Computed values

clean (110) surface of GaAs, surface As atom (bonded to 3 Ga, and to In of the adsorbate; 0.2 Å below the adsorbate-free surface's top heavy atom) beside reacted InMe3 (split into C2H6In (on As) and CH3 (on Ga)), surface coverage 0.74 nm⁻² | r²SCAN ΔSCF on r²SCAN+rVV10 geometries (remark: its lab check passed, but had no case like this; its calibration, in a metal, may not carry over; other products may be lower) | As 3d5/2 binding energy (referenced to the vacuum level of the adsorbate-free surface, calibrated to one measured line): 45.78 eV